DFT results

Ta4FePt in P4/mcc | DFT (PBEsol) | K0 243 GPa
ilmenite-type zinc metatitanate in R-3 | rigid-ion Morse (force field) | K0 166 GPa
W4Co8NiPt3 in I4/mmm | MACE-MPA-0 (machine-learned potential) | K0 263 GPa
WTi2VO8 in Cmmm | DFT (PBEsol) (remark: not the ground state) | K0 225 GPa
BeZn3SeTe3 in Cm | PET-OMAD-S (machine-learned potential) | K0 54 GPa
Mg3AgCu2 in P4/mmm | MACE-MPA-0 (machine-learned potential) | K0 63 GPa
Ti3InS6 in R-3 | DFT (PBEsol) | K0 26 GPa
Ta3MoAs3P in Cm | PET-MAD-S 1.6 (machine-learned potential) | K0 167 GPa
Sr2ZrPbO6 in R3 | DFT (PBEsol) | K0 132 GPa
HfRuSi in Pnma | DFT (PBEsol) | K0 206 GPa
Zr4CuGa in P4/mcc | DFT (PBEsol) | K0 115 GPa
Cr3Au5 in Cmmm | DFT (PBEsol) (remark: not the ground state) | K0 138 GPa
CoCrAs2 in Pmn2_1 | MACE-MPA-0 (machine-learned potential) | K0 113 GPa
Sc5Rh6Ga in Immm | MACE-MPA-0 (machine-learned potential) | K0 144 GPa
BaAgZn2 in R-3m | MACE-MPA-0 (machine-learned potential) | K0 34 GPa
TiNi5 in F-43m | HSE06 hybrid DFT | K0 209 GPa